Calculated properties

diffusion of chlorine along the Σ3 (112)[1-10] symmetrical tilt grain boundary in face-centered cubic rhodium; r2SCAN (remark: this method missed its lab check); energy of Cl in the substitutional position above its ground-state configuration there: 0.00 eV; energy of the Cl_Rh–V_Rh pair relative to the most stable Cl state there: 0.65 eV; interstitial or interstitialcy Cl defect energy, with the most stable Cl state there as zero: 0.97 eV
Cl diffusion along the coincidence interface of Cu(111) with Ru(0001), 13:12 surface unit cells, twist angle 16.1°, in-plane strain in Ru of -2.7% and -2.7%; r2SCAN (remark: this method missed its lab check; an idealized interface); energy of Cl in the substitutional position above its ground-state configuration there: 0.04 eV; energy of the Cl_Cu–V_Cu pair relative to the most stable Cl state there: 0.00 eV; interstitial or interstitialcy Cl defect energy, with the most stable Cl state there as zero: 1.39 eV
diffusion of Cl along the Σ11 (332)[1-10] symmetric tilt GB in fcc Cu; PBEsol (remark: the same calculation in r2SCAN missed its lab check); energy of Cl in the substitutional position above its ground-state configuration there: 0.00 eV; energy of the Cl_Cu–V_Cu pair relative to the most stable Cl state there: 0.24 eV; interstitial or interstitialcy Cl defect energy, with the most stable Cl state there as zero: 0.64 eV
Cl migration along the Σ5 (210)[001] symmetric tilt grain boundary in fcc Au; r2SCAN (remark: this method missed its lab check); energy of Cl in the substitutional position above its ground-state configuration there: 0.07 eV; energy of the Cl_Au–V_Au pair relative to the most stable Cl state there: 0.00 eV; interstitial or interstitialcy Cl defect energy, with the most stable Cl state there as zero: 0.36 eV
Cl diffusion along the coincidence interface of Mo(110) with Ru(0001), 15:16 surface unit cells, twist angle 24.7°, in-plane strain in Ru of 3% and 0.9%; PBEsol (remark: the same calculation in r2SCAN missed its lab check; an idealized interface); energy of Cl in the substitutional position above its ground-state configuration there: 0.00 eV; energy of the Cl_Mo–V_Mo pair relative to the most stable Cl state there: 1.43 eV; interstitial or interstitialcy Cl defect energy, with the most stable Cl state there as zero: 1.75 eV
Cl GB diffusion, Σ13 (431)[-111] symmetric tilt boundary in bcc Mo; RPBE (remark: the same calculation in r2SCAN missed its lab check); energy of Cl in the substitutional position above its ground-state configuration there: 0.08 eV; energy of the Cl_Mo–V_Mo pair relative to the most stable Cl state there: 0.35 eV; interstitial or interstitialcy Cl defect energy, with the most stable Cl state there as zero: 0.00 eV